Calculated properties

GFN1-xTB (tight binding) run on WSe2 in P63mc (remark: doubtful: it relaxed to a cell whose proportions differ from the given one's by over 8%) finished: E − E_2H = 2.32 meV/atom